DFT results

Within DFT (PBEsol), CuPdAu7 (P312, #149) is found to have an enthalpy of formation of -0.03 eV per atom.